Simulation summary

Compound, Symmetry, System, Theory, Remark, Result, observed
ordered Ta₀.₅Nb₀.₅P, Imm2, "(010) surface plane, 5.0 Å thick film", DFT-PBE, -, E_vac − E_F 4.73 eV, -
Fe₂CoO₃, I4/mmm, "(001) surface plane, 12.6 Å thick film", DFT-PBEsol, -, E_vac − E_F 4.04 eV, -
calcium fluoride, Pnma, "(010) surface plane, 5.3 Å thick film", HSE06@PBE, -, calculated electronic band gap 9.00 eV, bulk CaF2 (Fm-3m): band gap = 12.0 eV (approximate value)
ordered Sc₀.₅In₀.₅N, C2/m, "(010) surface plane, 4.8 Å thick film", DFT-r2SCAN, -, E_vac − E_F 4.13 eV, -
zirconium monochloride, -, "point defect S_Cl in a sheet, x_S = 5.56%", DFT-PBEsol, doubtful, E_vac − E_F 4.29 eV, -
Sn2PtSSe5, Cm, "sheet, 1 layer", rev-vdW-DF2, -, mean nearest-neighbor separation 2.578 Å; thickness t measured between outermost atomic centres 3.255 Å; a-axis length 3.771 Å; cell length b 19.47 Å, -
t-zirconia, -, "(100) surface plane, 5.4 Å thick film", r²SCAN+rVV10, -, ionisation energy 5.01 eV, -
ordered CdSe₀.₅Te₀.₅, P3m1, "point defect Sb_Se (site 3 of 3), 1 out of 9", SevenNet-0 (machine-learned potential), -, energy of substitution 1.05 eV, -
ordered Hg₀.₅Zn₀.₅Se₀.₅Te₀.₅, R3m, "point defect Se_Hg⁰, supercell of 28 atoms", PBE0, doubtful, calculated maximum bandgap in the neighbourhood of the Fermi energy 1.079 eV; calculated E_LUMO − E_HOMO 1.079 eV, -
NbWSi₄, C2/m, -, PET-MAD-S 1.6 (machine-learned potential), -, formation enthalpy -0.38 eV per atom, -
Zr₃CN₂, Immm, -, DFT-PBEsol, -, a-axis length 3.248 Å; cell length b 4.587 Å; unit-cell edge length c 9.749 Å; D_calc 7.172 g/cc; mean nearest-neighbor separation 2.288 Å; shortest nearest-neighbor distance 2.287 Å, -
O3-NaCoO2, R-3m, "(11-20) surface, 5.8 Å film", DFT-r2SCAN, -, conduction band minimum below the vacuum level 3.11 eV, -